DFT results

Sb2GeO5 (Cmc21, No. 36) / r2SCAN+D3(BJ) (remark: doubtful: it includes the strain energy of another functional's geometry) / energy of formation: -1.53 eV per atom
Sc3InB4 (Pmmm) / GGA-PBEsol / energy of formation: -0.73 eV per atom
Au3Ag2In (P-6m2, No. 187) / rev-vdW-DF2 / energy of formation: 0.03 eV per atom
BaMnWO6 (P312, No. 149) / LAK (remark: doubtful: it includes the strain energy of another functional's geometry) / energy of formation: -2.59 eV per atom